Calculated properties

[DFT (PBEsol)] Sn2AuLi (P-3m1), indium incorporated on the lithium sublattice, substitution level 1/9 (remark: doubtful): substitution energy E_sub = 0.76 eV
[vdW-DF-cx] In2SeS, antimony incorporated on the sulfur sublattice in a sheet, 25% Sb substitution: net spin magnetic moment per cell = 0.997 μ_B, largest local magnetic moment (spin contribution) = 0.322 μ_B
[DFT (PBE)] TaSiC2 (P3m1): lattice parameter a = 3.216 angstrom, cell length c = 16.65 angstrom
[PBE+D3(BJ)] Al2PAs (R3m), (11-20) surface, 9.9 Å film: ionization energy = 5.60 eV
[PET-MAD-S 1.6 (machine-learned potential)] NbTaC (P3m1), (11-20) surface, 7.8 Å thin film: E_surf = 3.58 J m⁻²
[r2SCAN meta-GGA] Ge3Si (P-6m2): lattice parameter a = 3.950 angstrom, cell length c = 13.05 angstrom
[SevenNet-0 (machine-learned potential)] CrNaSSe (R3m), neutral vacant sodium site, 28-atom supercell, elemental reference states: defect formation energy = 1.66 eV
[DFT (PBEsol)] AgCuNi (Cmcm): energy relative to the composition-weighted average of NiCu2 and NiAg2 in their I4/mmm forms = 50.79 meV atom⁻¹